Calculations on Rb2YNpS4 [P2/m] with DFT-HSE06 yield a calculated VBM–CBM gap of 2.02 eV.